{"formula": "reaction of MoF6 with CH3OH to form Mo(CH3O)F5 and HF in the gas phase", "xc": "ωB97M-V//ωB97X-D3(BJ)", "remark": "this method missed its lab check on transition metals' reaction enthalpies", "ΔrG(300 °C, 1 bar) [kJ mol⁻¹]": -30.9, "ΔrG(400 °C, 1 bar) [kJ mol⁻¹]": -30.9}